DFT results

Cd₃Se₂Te₄Zn₃ (No. 156)
functional: PET-MAD-S 1.6 (machine-learned potential)
K0: 44 GPa

PScTa (No. 129)
functional: MACE-MPA-0 (machine-learned potential)
K0: 143 GPa

Ga₂MgSe₄ (No. 111)
functional: SOGGA
K0: 41 GPa

ordered MgCl₁.₅Br₀.₅ (No. 25)
functional: PET-OMat-S+D3(BJ) (machine-learned potential)
K0: 15 GPa

ScCu2Al3 (P6/mmm)
functional: DFT (LDA)
K0: 118 GPa

Ge₈TaV₂W (No. 2)
functional: PET-MAD-S 1.6 (machine-learned potential)
K0: 148 GPa

RuSi₂Ti₂ (No. 71)
functional: PET-OMat-S (machine-learned potential)
K0: 171 GPa

CuIr₂Mg₃ (No. 65)
functional: hybrid DFT (HSE06)
K0: 125 GPa